Calculated properties

Formula, Case, Functional, Remark, In 3d binding energy relative to the average for indium in the defect-free film [eV]
amorphous InGaZnO4 (a-InGaZnO4), "In atom (with a share of the trapped electrons; neighbours O at 2.13, 2.26, 2.32, 2.33 and 2.60 Å; nearest metal In at 2.93 Å; 2.01 Å from the defect) at an O vacancy holding one H (charge -1; as H on metal; the missing O was bonded to 2 In, 1 Ga and 1 Zn; nearest metals In at 1.6 Å, In at 2.0 Å, Zn at 2.2 Å, Ga at 3.3 Å and Ga at 3.4 Å)", HSE06 ΔSCF on r2SCAN geometries, "not checked against measurements; a learned potential made the glass; metals trap two of the electrons, and in HSE06 such forms are almost never as stable as charge +1; without the cell's charged background, about 0.2 eV higher per unit of positive charge", -0.65